- tetragonal AgCuCdSiSe4 [#82], (001) facet, terminated by Ag (out of AgCu) over 2 Se, from the bulk band edges: r²SCAN ionization energy 4.82 eV